At the HSE06 on r2SCAN geometries level, an O atom (bonded to 4 In; 3.06 Å from the defect) at interstitial H (charge -1; as H on metal; nearest metals In at 1.9 Å, In at 2.0 Å, Ga at 3.0 Å, In at 3.1 Å and In at 3.4 Å) in amorphous In-Ga oxide (In:Ga = 3:1) (remark: such values missed their lab check; a learned potential made the glass; usually not the lowest form at this charge; includes a lasting rearrangement of the glass) shows a ¹⁷O NMR quadrupolar coupling parameter C_Q of -2.49 MHz. At the r2SCAN level, an isolated 0.67 nm thick (110) slab of Mo (Im-3m, No. 229) (3 ML thick) (remark: this method missed its lab check on elements' work functions) shows an electron work function of 4.74 eV. According to HISS, one N atom replacing one O atom in amorphous In-Ga-Zn oxide (In:Ga:Zn atomic ratio 1:3:2) (remark: a learned potential made the glass; not checked against measurements, and a related check on crystals missed) has a standard deviation across sites of the reaction energy ΔE for V_O (q = 0) + ½N2 → filled vacancy (q = -1) at EF = E_CBM of 0.64 eV and a standard deviation across sites of the reaction energy ΔE for V_O (q = +2) + ½N2 → filled vacancy (q = -1) at EF = E_CBM of 0.64 eV. According to r2SCAN+rVV10//rev-vdW-DF2, the reaction CH3CHC(O)CHCHCHCH* → CH2CHC(O)CHCHCHCH* + H* on Ni(111) (remark: not checked against measurements; close to its periodic image, so may depend on the cell's size) has a reaction energy with each species adsorbed separately of -0.25 eV. According to PBE0-D3(BJ)/SMD//B3LYP-D4 with no outer waters, the aqueous conversion of [In(C2H3N3)2(H2O)4]³⁺ (octahedral, singlet, ligand bound by 2 ring N, protonated at ring N ×2) to [In(C2H3N3)2(H2O)5]³⁺ (pentagonal bipyramidal, singlet, ligand bound by 2 ring N, protonated at ring N ×2) (balanced by liquid water; ligand, in any protonation state: 1,2,4-triazole) (remark: not checked against measurements) has a standard Gibbs energy change at 25 °C of 7.0 kJ/mol. At the PBEsol on HSE06 geometries level, Hf on In's site next to interstitial O in InGaZnO4 (P2/m) (Ga and Zn ordered in rows, charge +2, spin 1/2, on the In site with 6 O at a mean 2.19 Å, about Cs symmetry, nucleus: In with 6 O at 2.16 to 2.24 Å, 4.76 Å from the atom with the most spin) (remark: the isotropic part lacks core polarization) shows a ¹¹⁵In isotropic hyperfine constant of -12.9 MHz and a ¹¹⁵In anisotropic HF coupling A_aniso (A∥ = A_iso + 2A_aniso) of 0.11 MHz. According to harmonic transition-state theory on r2SCAN+rVV10//rev-vdW-DF2, the elementary step *PF → *F + *P on the Ni/Si-terminated (111) surface of NiSi (remark: the same calculation in rev-vdW-DF2 missed its lab check on barriers) has a 200 °C forward rate constant, log10(k/s⁻¹) of 7.4, a 300 °C forward rate constant, log10(k/s⁻¹) of 8.3, a 400 °C forward rate constant, log10(k/s⁻¹) of 8.9 and a log10 of the reverse rate constant in s⁻¹ at 300 °C, per site at unit coverages of -8.3. At the r2SCAN on HSE06 geometries level, substitutional arsenic on the silicon site next to substitutional germanium on the silicon site in quartz (SiO2) (P3221, No. 154) (charge 0, spin 1/2, about C1 symmetry, nucleus: Ge with 4 O at 1.71 to 1.75 Å, part of the defect, 3.0 Å from the atom with the most spin) (remark: this charge is never the stable one) shows a ⁷³Ge quadrupolar coupling constant of -11.1 MHz and a local spin population from Voronoi analysis of -0.003 electrons. According to ωB97X-D3(BJ), gaseous GaH(PH3)⁺ (doublet, cation of: hydrido(phosphine)gallium) has a stockholder (Hirshfeld) charge on Ga of 0.55 e, a Hirshfeld charge on the terminal H atom bonded to the central Ga of -0.04 e, a q_Hirshfeld(PH3) of 0.49 e, a Hirshfeld spin density on Ga of 0.71, a Hirshfeld atomic spin population of the lone hydrogen atom on the central gallium of 0.15 and a PH3 ligand spin population (Hirshfeld) of 0.14. According to ωB97X-D3(BJ), gaseous AlMe2(OMe)⁺ (doublet, cation of: methoxodimethylaluminium) has an energy of zero-point vibrations of 3.049 eV. According to r2SCAN-D4//PBE0-D3(BJ), the gas-phase reaction CoCp2 + NH3 → CoCp(NH2) + CpH (remark: not checked against measurements; the saddle lies below the separated products; a ground state's spin is unsure; the products need a change of spin; the barrier from the reactants' complex may be much higher) has an enthalpy of activation at 298 K (one step, relative to separated reactants) of 114.4 kJ/mol. According to r2SCAN, an O atom (bonded to 3 In; 2.84 Å from the defect) at an O vacancy holding one H (charge +1; as H on metal; the missing O was bonded to 2 In, 1 Ga and 1 Zn; nearest metals Zn at 1.8 Å, In at 2.0 Å, In at 2.1 Å, Ga at 2.8 Å and Ga at 3.5 Å) in amorphous In-Ga-Zn oxide (In:Ga:Zn = 3:1:2) (remark: not checked against measurements; a learned potential made the glass; without the cell's charged background, about 0.2 eV higher per unit of positive charge; with the core hole its sign may differ) has a ΔEB(O 1s, initial state) with respect to the pristine-film O average of -0.41 eV and an initial-state O 1s core-level shift (CLS) from the same atom's binding energy in the pristine structure of 0.04 eV. According to detailed balance with unit sticking on optB88-vdW//rev-vdW-DF2, Si3H8 on Si-terminated NiSi2(111) (remark: the same calculation in rev-vdW-DF2 missed its lab check on binding energies) has a log10 of the rate constant for desorption in s⁻¹ at 200 °C of 10.3, a log10 of the rate constant for desorption in s⁻¹ at 300 °C of 11.3 and a log10 of the rate constant for desorption in s⁻¹ at 400 °C of 12.0. At the r2SCAN+rVV10 level, a free-standing (011) film of 12 cation layers cut from polar orthorhombic (Pca21) HfO2 (polar axis c, 1×2 cell, with 1 × (O²⁻ added on the positive face and O²⁻ taken off on the negative face) per 74 Å² cell) (remark: not checked against measurements) shows a ⟨dM–O⟩ for μ_2-O at the positive polar surface of 2.01 Å, a mean Bader charge of 2-coordinate oxygen at the positively polarised face of -1.29 e, a ⟨dM–O⟩ for μ_3-O at the positive polar surface of 2.13 Å and a mean Bader charge of 3-coordinate oxygen at the positively polarised face of -1.31 e. At the PBE0-D3(BJ)/SMD//B3LYP-D4 level, the breaking of the silicon–silicon bond in Si(GeH3)2(OH)-SiH3 (a molecular model of SiGe) by the F⁻ ion in water (3 additional explicit water molecules, 1 M etchant, associative mechanism) (remark: this method missed its lab check; in ωB97M-V/SMD it lies below a neighboring minimum, so is no barrier from that side) shows a free energy of the H-transfer transition state TS3 relative to the isolated reactants at 25 °C of 55.0 kJ/mol. At the rev-vdW-DF2 level, adsorbed IrO on Ir(111) shows a minimum Ir-Ir bond length between adsorbate and surface of 2.47 Å and an Ir–O bond length in the adsorbate of 1.71 Å.